{"compound": "C₄₂H₂₄N₁₆S₂", "space_group": "No. 2", "method": "r²SCAN+D3(BJ)", "volume per atom [Å³ per atom]": 11.1}
{"compound": "CaMgCo4", "space_group": "F-43m", "system": "-0.75% uniaxial strain along [001]", "method": "N12", "density of states within about 0.2 eV of the Fermi energy [states/eV per atom]": 1.381, "spin polarization near EF [%]": -67.19, "largest on-site spin moment [μB]": 1.367}
{"compound": "PdIrSrO₆", "space_group": "No. 149", "method": "DFT-PBEsol", "volume per atom [Å³ per atom]": 13.9}
{"compound": "KVCl6", "space_group": "F-43m", "system": "+2% uniaxial strain along [111]", "method": "DFT-HSE06", "remark": "doubtful", "harmonic mean of the directional hole effective masses [mₑ]": 1.901}
{"compound": "V₂Zn₃O₈", "space_group": "No. 166", "system": "biaxial ε∥ = +2%, (0001) plane", "method": "DFT-PBEsol", "volume per atom [Å³ per atom]": 11.2}
{"compound": "GaIn₃P₂As₂", "space_group": "No. 38", "method": "DFT-r2SCAN", "volume per atom [Å³ per atom]": 25.6}
{"compound": "In₃Zn₃Ag₂", "space_group": "No. 155", "method": "DFT-PBEsol", "volume per atom [Å³ per atom]": 18.5}
{"compound": "C₆F₄S₄", "space_group": "No. 14", "method": "PET-MAD-S 1.6+D3(BJ) (machine-learned potential)", "lowest q = 0 optical phonon frequency ν_opt (minus sign if imaginary) [1/cm]": 36.83}